Simulation summary

A neutral vacant Te site in V3Te2 (space group I4/mmm) (25-atom cell, Te-rich) was studied in r²SCAN+D3(BJ), where its ΔEf equals 1.26 eV.

Within DFT (r2SCAN), neutral antisite Se on the Pt sublattice (site 2 of 2) in TiPt4Se10 (space group P-3m1) (45-atom cell, from the pure elements) (remark: doubtful: it includes the strain energy of another functional's geometry) is found to have a ΔEf of 2.13 eV.

Within DFT (PBEsol), neutral antisite Cu on the Zr sublattice in ordered Zr0.5Ti0.5CuSi2 (space group P4mm) (32-atom cell, from the pure elements) is found to have a ΔEf of 3.81 eV.

Within DFT (r2SCAN), the neutral Ti self-interstitial in TiPt4Se5Te5 (space group P3m1) (45-atom cell, from the pure elements) (remark: doubtful: it includes the strain energy of another functional's geometry) is found to have a ΔEf of -1.58 eV.